Calculated properties

clean (110) surface of AlAs, neutral In atom on Al's site, 1.36 nm² cell; r2SCAN+rVV10 (remark: this method missed its lab check); segregation energy from the sixth atomic layer to the top atomic layer, negative if favourable: -0.34 eV; ΔE_seg(L6→L2), negative for favourable segregation: -0.05 eV; segregation energy from the sixth atomic layer to the third atomic layer, negative if favourable: -0.03 eV; segregation energy to the 4th atomic layer from the 6th (negative = energetically favored): 0.00 eV